Relaxed structures from a DFT study of CH2C adsorbed on Ir(111) precovered with 3.9 N per nm²

They can include metastable forms and reference structures, such as a clean host or a free molecule. Learned potentials proposed many of the starting structures, and made any amorphous part.

A slab (C2H2Ir96N4), relaxed in rev-vdW-DF2 with the first 64 atoms held:
104
Lattice="10.9144 0 0 -5.4572 9.4522 0 0 0 27.5" pbc="T T F"
Ir 1.364 0.788 6
Ir 4.093 0.788 6
Ir 6.822 0.788 6
Ir 9.55 0.788 6
Ir 0 3.151 6
Ir 2.729 3.151 6
Ir 5.457 3.151 6
Ir 8.186 3.151 6
Ir -1.364 5.514 6
Ir 1.364 5.514 6
Ir 4.093 5.514 6
Ir 6.822 5.514 6
Ir -2.729 7.877 6
Ir 0 7.877 6
Ir 2.729 7.877 6
Ir 5.457 7.877 6
Ir 0 0 8.228
Ir 2.729 0 8.228
Ir 5.457 0 8.228
Ir 8.186 0 8.228
Ir -1.364 2.363 8.228
Ir 1.364 2.363 8.228
Ir 4.093 2.363 8.228
Ir 6.822 2.363 8.228
Ir -2.729 4.726 8.228
Ir 0 4.726 8.228
Ir 2.729 4.726 8.228
Ir 5.457 4.726 8.228
Ir -4.093 7.089 8.228
Ir -1.364 7.089 8.228
Ir 1.364 7.089 8.228
Ir 4.093 7.089 8.228
Ir 0 1.575 10.456
Ir 2.729 1.575 10.456
Ir 5.457 1.575 10.456
Ir 8.186 1.575 10.456
Ir -1.364 3.938 10.456
Ir 1.364 3.938 10.456
Ir 4.093 3.938 10.456
Ir 6.822 3.938 10.456
Ir -2.729 6.301 10.456
Ir 0 6.301 10.456
Ir 2.729 6.301 10.456
Ir 5.457 6.301 10.456
Ir -4.093 8.665 10.456
Ir -1.364 8.665 10.456
Ir 1.364 8.665 10.456
Ir 4.093 8.665 10.456
Ir 1.364 0.788 12.684
Ir 4.093 0.788 12.684
Ir 6.822 0.788 12.684
Ir 9.55 0.788 12.684
Ir 0 3.151 12.684
Ir 2.729 3.151 12.684
Ir 5.457 3.151 12.684
Ir 8.186 3.151 12.684
Ir -1.364 5.514 12.684
Ir 1.364 5.514 12.684
Ir 4.093 5.514 12.684
Ir 6.822 5.514 12.684
Ir -2.729 7.877 12.684
Ir 0 7.877 12.684
Ir 2.729 7.877 12.684
Ir 5.457 7.877 12.684
Ir 6.821 2.362 14.836
Ir 0.004 4.721 14.846
Ir 5.461 -0.001 14.914
Ir 8.187 0.006 14.91
Ir 1.367 2.345 14.92
Ir -1.361 2.363 14.916
Ir 4.102 2.366 14.927
Ir -2.722 4.718 14.899
Ir 2.719 4.73 14.899
Ir 5.456 4.719 14.903
Ir -4.089 7.106 14.896
Ir -1.369 7.081 14.915
Ir 1.364 7.071 14.877
Ir 4.108 7.088 14.899
Ir -5.45 9.45 14.854
Ir -2.728 9.45 14.865
Ir -0.013 1.576 17.143
Ir 5.468 1.551 17.143
Ir 8.203 1.563 17.139
Ir -1.361 3.935 17.14
Ir 1.392 3.887 17.146
Ir -2.771 6.279 17.063
Ir 1.377 8.576 17.079
Ir 2.774 1.598 17.162
Ir 4.055 3.886 17.185
Ir 6.861 3.974 17.158
Ir 0.028 6.338 17.159
Ir 2.77 6.347 17.179
Ir 5.5 6.265 17.18
Ir -4.093 8.6 17.238
Ir -1.293 8.627 17.16
Ir 4.042 8.67 17.159
N 2.833 0.025 18.298
N 10.822 0.044 18.316
N 6.833 2.372 18.269
N 0.02 4.719 18.266
C 4.117 5.596 18.449
C 4.085 4.502 19.338
H 5.005 4.184 19.838
H 3.151 4.251 19.849

A slab (C2H2Ir96N4), relaxed in rev-vdW-DF2 with the first 64 atoms held:
104
Lattice="10.9144 0 0 -5.4572 9.4522 0 0 0 27.5" pbc="T T F"
Ir 1.364 0.788 6
Ir 4.093 0.788 6
Ir 6.822 0.788 6
Ir 9.55 0.788 6
Ir 0 3.151 6
Ir 2.729 3.151 6
Ir 5.457 3.151 6
Ir 8.186 3.151 6
Ir -1.364 5.514 6
Ir 1.364 5.514 6
Ir 4.093 5.514 6
Ir 6.822 5.514 6
Ir -2.729 7.877 6
Ir 0 7.877 6
Ir 2.729 7.877 6
Ir 5.457 7.877 6
Ir 0 0 8.228
Ir 2.729 0 8.228
Ir 5.457 0 8.228
Ir 8.186 0 8.228
Ir -1.364 2.363 8.228
Ir 1.364 2.363 8.228
Ir 4.093 2.363 8.228
Ir 6.822 2.363 8.228
Ir -2.729 4.726 8.228
Ir 0 4.726 8.228
Ir 2.729 4.726 8.228
Ir 5.457 4.726 8.228
Ir -4.093 7.089 8.228
Ir -1.364 7.089 8.228
Ir 1.364 7.089 8.228
Ir 4.093 7.089 8.228
Ir 0 1.575 10.456
Ir 2.729 1.575 10.456
Ir 5.457 1.575 10.456
Ir 8.186 1.575 10.456
Ir -1.364 3.938 10.456
Ir 1.364 3.938 10.456
Ir 4.093 3.938 10.456
Ir 6.822 3.938 10.456
Ir -2.729 6.301 10.456
Ir 0 6.301 10.456
Ir 2.729 6.301 10.456
Ir 5.457 6.301 10.456
Ir -4.093 8.665 10.456
Ir -1.364 8.665 10.456
Ir 1.364 8.665 10.456
Ir 4.093 8.665 10.456
Ir 1.364 0.788 12.684
Ir 4.093 0.788 12.684
Ir 6.822 0.788 12.684
Ir 9.55 0.788 12.684
Ir 0 3.151 12.684
Ir 2.729 3.151 12.684
Ir 5.457 3.151 12.684
Ir 8.186 3.151 12.684
Ir -1.364 5.514 12.684
Ir 1.364 5.514 12.684
Ir 4.093 5.514 12.684
Ir 6.822 5.514 12.684
Ir -2.729 7.877 12.684
Ir 0 7.877 12.684
Ir 2.729 7.877 12.684
Ir 5.457 7.877 12.684
Ir -0.001 4.725 14.85
Ir -1.352 2.376 14.921
Ir 1.36 2.356 14.893
Ir 4.102 2.367 14.906
Ir 6.826 2.359 14.905
Ir -2.723 4.731 14.861
Ir 2.728 4.735 14.912
Ir 5.47 4.73 14.901
Ir -4.083 7.086 14.899
Ir -1.354 7.074 14.92
Ir 1.362 7.082 14.903
Ir 4.106 7.092 14.888
Ir -5.453 9.446 14.851
Ir -2.724 9.448 14.919
Ir 0 9.447 14.858
Ir 2.727 9.448 14.906
Ir 0.024 1.573 17.133
Ir 2.737 1.598 17.061
Ir 8.195 1.571 17.053
Ir 1.402 3.877 17.148
Ir 6.807 3.888 17.15
Ir 0.056 6.293 17.143
Ir 5.468 1.599 17.157
Ir -1.359 3.886 17.241
Ir 4.098 3.858 17.205
Ir -2.756 6.334 17.16
Ir 2.768 6.335 17.171
Ir 5.45 6.29 17.154
Ir -4.045 8.617 17.171
Ir -1.393 8.616 17.151
Ir 1.423 8.611 17.159
Ir 4.065 8.668 17.163
N 0.115 4.754 18.308
N 8.09 4.766 18.312
N -5.444 9.445 18.278
N 0.013 9.434 18.25
C 4.114 5.595 18.451
C 4.115 4.513 19.354
H 3.19 4.244 19.873
H 5.046 4.229 19.854

A slab (C2H2Ir96N4), relaxed in rev-vdW-DF2 with the first 64 atoms held:
104
Lattice="10.9144 0 0 -5.4572 9.4522 0 0 0 27.5" pbc="T T F"
Ir 1.364 0.788 6
Ir 4.093 0.788 6
Ir 6.822 0.788 6
Ir 9.55 0.788 6
Ir 0 3.151 6
Ir 2.729 3.151 6
Ir 5.457 3.151 6
Ir 8.186 3.151 6
Ir -1.364 5.514 6
Ir 1.364 5.514 6
Ir 4.093 5.514 6
Ir 6.822 5.514 6
Ir -2.729 7.877 6
Ir 0 7.877 6
Ir 2.729 7.877 6
Ir 5.457 7.877 6
Ir 0 0 8.228
Ir 2.729 0 8.228
Ir 5.457 0 8.228
Ir 8.186 0 8.228
Ir -1.364 2.363 8.228
Ir 1.364 2.363 8.228
Ir 4.093 2.363 8.228
Ir 6.822 2.363 8.228
Ir -2.729 4.726 8.228
Ir 0 4.726 8.228
Ir 2.729 4.726 8.228
Ir 5.457 4.726 8.228
Ir -4.093 7.089 8.228
Ir -1.364 7.089 8.228
Ir 1.364 7.089 8.228
Ir 4.093 7.089 8.228
Ir 0 1.575 10.456
Ir 2.729 1.575 10.456
Ir 5.457 1.575 10.456
Ir 8.186 1.575 10.456
Ir -1.364 3.938 10.456
Ir 1.364 3.938 10.456
Ir 4.093 3.938 10.456
Ir 6.822 3.938 10.456
Ir -2.729 6.301 10.456
Ir 0 6.301 10.456
Ir 2.729 6.301 10.456
Ir 5.457 6.301 10.456
Ir -4.093 8.665 10.456
Ir -1.364 8.665 10.456
Ir 1.364 8.665 10.456
Ir 4.093 8.665 10.456
Ir 1.364 0.788 12.684
Ir 4.093 0.788 12.684
Ir 6.822 0.788 12.684
Ir 9.55 0.788 12.684
Ir 0 3.151 12.684
Ir 2.729 3.151 12.684
Ir 5.457 3.151 12.684
Ir 8.186 3.151 12.684
Ir -1.364 5.514 12.684
Ir 1.364 5.514 12.684
Ir 4.093 5.514 12.684
Ir 6.822 5.514 12.684
Ir -2.729 7.877 12.684
Ir 0 7.877 12.684
Ir 2.729 7.877 12.684
Ir 5.457 7.877 12.684
Ir 2.731 -0.001 14.851
Ir -1.358 2.362 14.894
Ir 1.384 2.366 14.898
Ir 4.105 2.361 14.914
Ir 6.827 2.361 14.897
Ir -2.728 4.728 14.886
Ir 0.007 4.729 14.892
Ir 2.727 4.721 14.921
Ir 5.455 4.727 14.854
Ir -4.082 7.082 14.913
Ir -1.348 7.09 14.912
Ir 1.369 7.083 14.87
Ir 4.092 7.09 14.91
Ir -5.454 9.449 14.902
Ir 0.009 9.434 14.916
Ir 2.729 9.442 14.871
Ir 0.02 1.577 17.043
Ir 5.485 1.564 17.057
Ir 8.209 1.632 17.15
Ir -2.714 6.287 17.053
Ir 2.752 6.286 17.138
Ir -1.342 8.651 17.144
Ir 2.753 1.604 17.159
Ir -1.399 3.904 17.159
Ir 1.414 3.87 17.188
Ir 4.08 3.912 17.158
Ir 6.876 3.913 17.166
Ir -0.036 6.309 17.245
Ir 5.467 6.34 17.154
Ir -4.113 8.63 17.162
Ir 1.342 8.68 17.237
Ir 4.175 8.666 17.166
N 2.737 0.002 18.284
N 8.307 0.07 18.297
N 5.47 4.719 18.271
C -0.099 4.668 18.434
N 1.477 7.028 18.359
C 0.861 4.165 19.334
H 0.671 3.218 19.847
H 1.538 4.86 19.841
